[RPBE//r2SCAN+rVV10] β-Si3N4(10-10) with 4.5 NH2 and 4.5 NH per nm², after adsorbing 4.5 HCl per nm², 1.32 nm² cell: shift of the vacuum level from the unmodified surface, relative to the potential deep in the slab = 1.09 eV
[LAK on r2SCAN geometries] a-Ga-Zn-O (cation ratio Ga:Zn = 1:1), O atom (bonded to 2 Ga and 1 Zn at 1.83 to 1.95 Å), defect-free, quenched sample 8 (remark: such values missed their lab check; a learned potential made the glass): C_Q (e²qQ/h) of ¹⁷O = 5.28 MHz
[LAK ΔSCF on r2SCAN geometries] amorphous In-Ga-Zn oxide (In:Ga:Zn = 2:1:3), O atom (of those within 4 Å) whose 1s level changes most at an O vacancy holding one H (charge +1) (remark: not checked against measurements; a learned potential made the glass; some sites include a lasting rearrangement of the glass): site-to-site variation (1σ) in the O 1s core-level shift across 21 sites = 0.39 eV
[BEEF-vdW on rev-vdW-DF2 geometries] OH-terminated α-Al₂O₃(0001) with a bridging OH density of 15.3 nm⁻², ordered monolayer of the aminosilane C15H36N2Si (O-H* + R-SiMe2(NMe2) → O-SiMe2R* + HNMe2, R = 11-aminoundecyl), 3.41 molecules per nm², 2 per cell (remark: this kind of calculation missed its lab check; such changes were mostly too negative): work function shift ΔΦ on coating (vacuum-level step, excluding band bending) = 0.65 eV
[DD-r2SCAN] ZrHfO₄ (Pc), La atom occupying a Hf lattice site (LaHf), net spin 1 μB at charge 0 and 0 μB at charge -1 (remark: the same atoms are lower as another defect; from an extrapolated curve; such values missed their lab check): reorganisation energy λ for q = 0, starting at the q = -1 equilibrium geometry = 1.15 eV, HR factor, q = 0, starting at the q = -1 geometry = 35
[r2SCAN on HSE06 geometries] wurtzite GaN (P63mc), Sn on Ga's site next to a vacancy of Ga, charge 0, spin 1, about Cs symmetry, nucleus: N with 3 Ga at 1.87 to 1.88 Å, 3.51 Å from the atom with the most spin: ¹⁴N nuclear quadrupole coupling constant = -1.60 MHz, Voronoi spin population of the atom = 0.092 electrons
[optB88-vdW on rev-vdW-DF2 geometries] Rh(111) (clean surface), ordered monolayer of the alcohol C4H10O (R-OH → RO* + ½ H2, R = butyl), 4.6 molecules per nm², 2 per cell (remark: this kind of calculation missed its lab check; such changes were mostly too negative; noisy by about 0.05 eV): change in work function after coating (Δφ) = -1.79 eV
[r²SCAN] molybdenite (MoS₂) (P6₃/mmc), H–Se defect pair (Hᵢ–Se_S), 2H polytype, at the measured lattice, charge +1, atom: Se with 3 Mo at 2.53 Å and 7 S at 3.08 to 3.20 Å, part of the defect: net Bader charge on Se in the ground state = -0.39 e
[rev-vdW-DF2] AlH3(N(CH3)3) adsorbed on Ru(0001) precovered with 2.5 acac per nm², 1.59 nm² cell, acac: acetylacetonate: Bader charge on the adsorbate (net) = 0.77 e, work function change upon adsorption, ΔΦ = -0.86 eV, upper end of the adsorbate's harmonic vibrational spectrum = 3055 cm-1
[r²SCAN] regular Ge-Ge bond with 2 added H atoms near the GeO₂/Ge(001) interface, model 2, 0.0 Å into the Ge from interface 1 (remark: one site in one model; the defect moves or rebonds away from this site; not checked against measurements): total detachment energy of 2 H to free atoms at unchanged charge state 0 = 4.86 eV, binding energy w.r.t. 2 gas-phase H atoms (positive when bound), Fermi level at the valence band edge of Ge = 4.86 eV, dissociation energy into 2 free H atoms, Fermi level at midgap of Ge = 4.86 eV, binding energy of 2 H atoms with respect to free atoms, positive for bound, Fermi level at the Ge conduction-band edge = 4.86 eV
[PBEsol ΔSCF on HSE06 geometries] amorphous InGaZnO₄ capped with amorphous HfO₂, O atom (bonded to 1 Zn at 1.91 Å and 2 In at 2.04 to 2.14 Å; 5.2 Å from the defect's centre; 5.3 Å into the amorphous InGaZnO4 from the interface) at a Ga vacancy with added 2 H (charge +2; spin moment 1 μB; 2.3 Å into the amorphous InGaZnO4 from the interface) in a stack (remark: atoms' shifts narrowly missed their lab check; one small model of the interface; includes a wider rearrangement of the stack; atoms move off their sites): initial-state contribution to the O 1s core-level shift relative to the same atom without the defect = 0.03 eV, contribution of final-state screening to the oxygen 1s XPS shift compared with the same atom without the defect = -0.02 eV
[r2SCAN+rVV10] a-Na₂Si₂O₅, one He atom, at one cell's bottleneck, in a ring of 2 Na, 5 Si and 7 O atoms, centred 1.22 Å from the nearest atom of the undisturbed glass, closest contact He to O 2.36 Å (remark: not checked against measurements; a learned potential made the glass; bonds of the glass change): bottleneck energy of the easiest permeation path through the glass, relative to the permeant in vacuum = 0.34 eV, diffusion activation energy ED (maximum along the most favourable pathway through the glass, measured from the most stable site) = 0.36 eV, zero-point energy correction to the permeation barrier = 0.04 eV
[HSE06] N vacancy with added H near the Al₂O₃/Al₀.₂₅Ga₀.₇₅N(0001) interface, 1.5 Å into the Al0.25Ga0.75N from interface 1, the Ga face, (0001), of Al0.25Ga0.75N against Al2O3 (remark: one site in one model; a metastable level; includes a wider rearrangement of the stack; this method missed its lab check): +1/0 CTL relative to the Al₀.₂₅Ga₀.₇₅N VBM = 1.94 eV
[r2SCAN with HSE06 band edges] monoclinic Al7BN8 (#8), Bi substituting for Al, an ordered alloy, on the 4b site with 4 N neighbours at a mean 1.88 Å, with the pure elements as reservoirs (remark: not checked against measurements): formation energy with the Fermi level at midgap = 7.20 eV, thermodynamically stable charge state at EF = E_VBM + Eg/2 = 0.00 e
[rev-vdW-DF2 with spin-orbit coupling] AbC AcB-stacked antiparallel bilayer ZnCl₂ of CdI₂ type, sites lettered from the bottom, anions in capitals (remark: not checked against measurements): VB edge position at Γ relative to E_vac on the upper side = -7.917 eV, layer-resolved VBM weight (layer 1, numbered bottom to top) = 53 %, layer-resolved VBM weight (layer 2, numbered bottom to top) = 47 %, CBM energy at the Γ point referenced to the top-surface vacuum level = -3.679 eV, fraction of the CBM state localized on layer 1 from the bottom = 50 %, fraction of the CBM state localized on layer 2 from the bottom = 50 %
[r2SCAN+rVV10//rev-vdW-DF2] CH₃N(CH₂)CH₂CH₂N(CH₃)CH₃* dissociation to CH₃N(CH₃)CH₂CH₂N(CH₂)CH₂* + H* on the CoSi₂(110) surface exposing both Co and Si (remark: the same calculation in rev-vdW-DF2 missed its lab check; the barrier may be too low, as DFT didn't follow the whole path): ETS − EIS, with the adsorbed reactant as initial state = 1.02 eV
[LDA] tetragonal (P42/nmc) HfO₂:In with In at a cation-site fraction of 6.25% and compensating V_O at an O-site fraction of 1.56%, clamped to the polar phase's (111) plane at 0% biaxial strain, in its own lowest orientation, one quasi-random Hf30In2O63 cell (remark: the same calculation in r2SCAN+rVV10 missed its lab check; the tetragonal cell is distorted, and is tetragonal only on average): energy relative to the polar o-phase (Pca2_1) film = 40.7 meV per formula unit
[harmonic transition-state theory on optB88-vdW//rev-vdW-DF2] reaction SiH₃CH₃* → CH₃* + SiH₃* on Si-terminated tetragonal MoSi₂(112) precovered with 19.4 Mo per nm², 1.24 nm² cell (remark: the same calculation in rev-vdW-DF2 missed its lab check on clean surfaces' barriers; the surface itself rearranges; the layer rearranges into a lower form than its reference; an adsorbed state may be short-lived): base-10 logarithm of the per-site reverse rate constant in s⁻¹ at 300 °C and unit coverages = -0.6
[r2SCAN on HSE06 geometries] tetragonal GeO₂, Os atom occupying a Ge lattice site (OsGe), charge 0, spin 1, about D2h symmetry, nucleus: Ge with 6 O at 1.86 to 1.93 Å, 2.93 Å from the atom with the most spin, mean of 2 alike (remark: the isotropic part lacks core polarization): a_iso(⁷³Ge) = 5.43 MHz, ⁷³Ge dipolar hyperfine constant T (A∥ = a_iso + 2T) = 0.09 MHz
[HSE06-D3(BJ)//r2SCAN+rVV10] otherwise H-terminated AlN(0001̄), reaction C2H5* → C2H5(g) (desorption of a radical) at a surface N atom, H on three top atoms in four, a neighbouring N bears H, 1.00 nm² cell (remark: not checked against measurements): desorption energy, ΔE_des = 3.84 eV
[HSE06 on r2SCAN geometries] hexagonal SiC (P6₃mc), interstitial C at the C core of the Frank partial of vacancy type, 4H polytype, Burgers vector 1/4[0001], line along ⟨11-20⟩, fault plane (0001), lowest core structure found, one defect per 12.3 Å of line (remark: not checked against measurements): ε(0/-1) − E_VBM in the bulk = 2.53 eV, ε(-1/-2) − E_VBM in the bulk = 2.74 eV
[r2SCAN+rVV10] organosilicate glass (SiCOH) with CH3/Si = 1 (Si₂₂C₂₂O₃₃H₆₆ model), reaction Si-CH3 + H2S → Si-SH + CH4 of one molecule with one Si-CH3 bond, at one 1.84 Å bond picked as typical, with the attacked Si bonded to O at 1.63, O at 1.63, O at 1.63 and C at 1.84 Å, and the leaving C to 3 H and 1 Si at angles of 111°, 111° and 111° to the bond (remark: the glass is a bond-switching model): zero-point contribution to the precursor-state energy (referenced to the gas-phase molecule and pristine glass) = 0.06 eV, ZPE correction to the barrier measured from the separated reactants (free gas and empty glass) = 0.04 eV, ZPVE correction to the reaction energy (free molecule and guest-free glass as reactants, by-product released to the gas phase) = 0.07 eV
[DD-r2SCAN] Ge, C–C defect pair (CGe–CGe), net spin 1 μB at charge -1 and 0 μB at charge -2 (remark: the spin is unsure; the pair isn't bound at some charges): offset ΔQ of the potential energy curve minima for charge states -1 and -2 = 1.44 amu^½ Å, largest single-atom relaxation between charge states -1 and -2 = 0.16 Å
[TASK on r2SCAN+rVV10 geometries] Pt(001)/P4mm-PbTiO₃(001)/Pt(001) junction in short circuit, 17 cation planes thick, ending in PbO, fcc Pt strained to fit the film, abrupt single-domain model, with Ba in place of all the outermost cations at its top interface, polarized toward the top interface (remark: the same calculation in HSE06 missed its lab check; carriers spilled into the film in r2SCAN+rVV10, so barriers and fields reflect a pinned band edge, not the interface): electron injection barrier at the electrode from which the polarization points away = 1.43 eV, Φn (P pointing toward the interface) = 0.00 eV, φBp at the interface where P points from the electrode into the film = 1.07 eV, EF − EV at the interface that the polarisation points towards = 2.50 eV